At the GAM level, a neutral Te-site vacancy (V_Te) (site 1 of 4) in Sn₄S₃SeTe₄ (P3m1, no. 156) (36-atom supercell) (remark: doubtful: the cells may differ in a second way, such as a distortion that only some of them made, so their differences needn't come from the stated change) shows an average DOS within approximately ±0.4 eV of the Fermi level of 0.247 states/eV per atom. According to DFT-HSE06, Ti₂VSi₂Ge (Cmmm, no. 65) has an average DOS within approximately ±0.4 eV of the Fermi level of 0.433 states/eV per atom.